PtTeSe in P3m1 was studied in PBEsol, where its resistivity ρ at 300 K equals 22.4 micro-ohm cm.
In the lab, CuI (γ, zincblende, F-43m) shows an electron mass of 0.3 m_e. CuI in P-3m1, no. 164 was studied in r2SCAN, where its electron effective mass m* equals 0.26 mₑ.
Zr2Ta5In in P4/mmm was studied in PBEsol, where its average volume per atom equals 19.2 Å3/atom.
BePtSi in Pnma, no. 62 was studied in r2SCAN, where its average volume per atom equals 13.0 Å3/atom.
γ-TiAl in P4/mmm was studied in r2SCAN, where its average volume per atom equals 16.1 Å3/atom.
thortveitite-type Cd<sub>2</sub>As<sub>2</sub>O<sub>7</sub> in C2/m, no. 12 was studied in r2SCAN, where its calculated direct band gap equals 2.98 eV.
Within a learned potential, Reuss's bound at 300 K, on a structure that the potential relaxed and DFT didn't, Na2Sr2SnO5 in C2 is found to have a Reuss-averaged bulk modulus B<sub>R</sub> at room temperature (ML potential) of 73.5 GPa.
Within r2SCAN+rVV10, from the optical spectrum, Cd<sub>2</sub>Lu in P6/mmm, no. 191 (wavelength: 830, thickness: 10) is found to have a plasma frequency of the conduction electrons of 6.11 eV.
Ca<sub>2</sub>BaPN in Cc, no. 9 was studied in r2SCAN, where its static ε<sub>r</sub> equals 20.2.
WZnPb<sub>2</sub>O<sub>6</sub> in I4mm, no. 107 was studied in r2SCAN+rVV10, where its magnetic moment per atom equals 0.00 μ_B/atom.
half-Heusler SnAuMg in F-43m, no. 216 was studied in r2SCAN, from the optical spectrum, where its plasma frequency of the conduction electrons equals 6.76 eV.
Within PBE, ZnRh<sub>3</sub>Ac<sub>2</sub> in R-3m, no. 166 is found to have a crystallographic density D<sub>x</sub> of 11.15 g cm⁻³, an energy relative to competing phases of 4 meV atom⁻¹, an atomization energy per atom of 4.84 eV/atom and a D(E<sub>F</sub>) of 0.58 per eV per atom.